Computed values

[r²SCAN+D3(BJ)-ATM] monoclinic Cs4RhO4 in C2/m, (010) face, 9.9-Å-thick slab: ionization energy = 3.52 eV
[DFT-r2SCAN] monoclinic Ag8Al7Sn in C2/m, close dopant pair (remark: doubtful): pair interaction energy E_int (negative values indicate attraction) = 0.041 eV
[DFT-r2SCAN] tetragonal CaLaSe2 in I41/amd, substitutional phosphorus on the selenium site, sublattice concentration 1/16: a-axis lattice constant = 6.032 angstrom, unit-cell parameter c = 12.03 angstrom, average nearest-neighbor distance at the 6-coordinate dopant site = 2.924 angstrom, relative change in volume per atom = -0.027 %
[r²SCAN+SOC] Y4AlCl5 in P-1, neutral Al interstitial, 30-atom cell: mean density of states in a window of roughly ±0.4 eV centred on E_F = 0.392 states/eV per atom
[rVV10] tellurobismuthite (bismuth telluride), substitutional scandium on the bismuth site, sublattice concentration 1/14: substitutional energy = -2.28 eV
[DFT-HSE06] rhombohedral ordered Mg0.25Hg0.75Se0.25Te0.75 in R3m, (11-20) face, 6.8-Å-thick slab: calculated smallest direct gap = 1.685 eV
[HISS] monoclinic GdO2 in C2/m: net magnetic moment μ = 2.33 μB per atom
[DFT-HSE06] NaLiZnSe2 in C2/m, (010) surface, 8.1 Å film: electron affinity (EA) = 2.70 eV
[DFT-HSE06] Ni3Ti-type TiPt3, (0001) face, 15.7-Å-thick slab: mean density of states in a window of roughly ±0.2 eV centred on E_F = 0.374 states/eV per atom
[DFT-HSE06] monoclinic Ba2OHI in C2/m: a-axis lattice constant = 14.32 angstrom, unit-cell parameter b = 4.349 angstrom, unit-cell parameter c = 10.75 angstrom, D_calc = 4.810 g/cm³, mean nearest-neighbour distance = 2.774 angstrom, β angle of the conventional unit cell = 120.3 °
[OFR2] rhombohedral CoPt3Se6 in R-3: V/N = 19.8 Å^3/atom
[DFT-HSE06] tetragonal Co3NiAl4 in P4/mmm: mean density of states in a window of roughly ±0.4 eV centred on E_F = 0.217 states/eV per atom, spin polarization P close to the Fermi level = -10.55 %, largest local spin magnetic moment μ_spin = 1.114 μ_B
[AM05] ZrSnS4, Bi substituting for Sn in a sheet, 1 in 6: calculated largest gap near E_F = 0.548 eV, calculated electronic gap between occupied and empty levels = 0.000 eV
[MS-B86bl] La8Ir3PdAu4 in R-3m, neutral Pd-on-Au antisite (site 1 of 2), 32-atom cell, from the pure elements (remark: doubtful: it includes the strain energy of another functional's geometry): defect formation energy = 0.22 eV
[DFT-PBEsol] tetragonal La2Ir4GaAs3 in P-4m2, neutral lanthanum vacancy, 30-atom supercell: mean density of states in a window of roughly ±0.4 eV centred on E_F = 0.530 states/eV per atom
[DFT-r2SCAN] NiCu3Al2 in P3m1: mean density of states in a window of roughly ±0.4 eV centred on E_F = 0.490 states/eV per atom